First-principles data

C4H9NO4Se in Pc, -0.8% isotropic strain within the (001) plane
functional: r²SCAN+D4+SOC
calculated E_g^dir: 4.321 eV